Q: What does PBEsol give for EuCu4Sn2 (I4/mcm)?
A: The mass per unit volume is 8.681 g/cm3, the mean nearest-neighbour distance is 2.629 Å, the lattice parameter a is 7.983 Å, the lattice constant c is 7.727 Å and the average nearest-neighbor distance at the 18-coordinate Eu site is 3.423 Å.

Task: estimate the PBEsol result for NiGaF6 (R-3) (opposite spins on successive (10-10) layers).
Answer: mass per unit volume 4.512 g/cm3 and mean nearest-neighbour distance 1.847 Å